Ge2Si (space group C2/m) (at 2 GPa) was studied in LDA, where its V/N equals 20.5 Å³ per atom. Within HSE06@PBE, ordered Ge1.5Si1.5N4 (space group Imm2) is found to have a computed band gap Eg of 3.26 eV. Ni3AgCu2Bi2 (space group Pmm2) (-2.4% uniaxial strain along [010], other dimensions held) was studied in PBE, where its density of electronic states g(E) within roughly 0.2 eV on either side of the Fermi level equals 0.602 states/eV per atom, its energy difference ΔE with respect to the unstrained lattice equals 3.542 meV per atom and its uniaxial stress (tension positive) equals -2.857 GPa. Within PBE+D3(BJ), Re2W3S5Se5 (space group Cm) is found to have a density of electronic states g(E) within roughly 0.4 eV on either side of the Fermi level of 0.233 states/eV per atom. NiAl7 (space group I4/mmm) (+3.6% biaxial strain in the (001) plane) was studied in PBEsol, where its V/N equals 15.8 Å³ per atom. Within r²SCAN, C15 CaPd2 (space group Fd-3m) is found to have an enthalpy of formation of -0.72 eV/atom. Within PBEsol, Pb3CdTe4 (space group Imma) is found to have an energy difference ΔE with respect to the P4/mmm ordered configuration of -6.226 meV per atom. ZrW (space group Cmmm) (on the lattice of ZrTa) was studied in MACE-MPA-0 (machine-learned potential) (remark: doubtful: it relaxed to a cell whose proportions differ from the given one's by over 8%), where its GH equals 46.35 GPa, its Young's modulus E in the Hill approximation equals 125.0 GPa, its Voigt-Reuss-Hill Poisson ratio ν_VRH equals 0.348, its longitudinal wave velocity of the polycrystalline aggregate equals 4.209 km s⁻¹, its transverse wave speed cT in a polycrystalline solid equals 2.030 km s⁻¹ and its elastic-constant Debye temperature TD equals 249.0 K.